Computed values

crystal & case & method & remark & result \\
\hline
dimer-reconstructed Si(100)-(2×1) surface with each dimer atom capped by one H & etch step (*Si)2(*SiH)SiH + F(g) → (*Si)2(*SiH)Si• + HF(g) (F• taking H), 1.18 nm² surface cell & HSE06-D3(BJ)//r2SCAN+rVV10 & not checked against measurements & ΔE$_{rxn}$ (separated reactants → separated products) -2.50 eV; reaction energy from the separated reactants to the adsorbed products, before desorption -2.65 eV; product desorption energy 0.15 eV \\
α-cristobalite SiO2(101) with 4.9 single silanols per nm² & reaction O-H* + Si2H6 → O-SiH2(SiH3)* + H2 (first ligand exchange), 1.63 nm² cell & rev-vdW-DF2//r2SCAN+rVV10 & not checked against measurements & adsorption energy prior to reaction (negative values indicate binding) -0.33 eV; ΔE$_{rxn}$ (separated reactants → separated products) -0.91 eV; reaction energy from isolated reactants to adsorbed products (before desorption) -0.96 eV; desorption energy of the gas-phase product 0.05 eV \\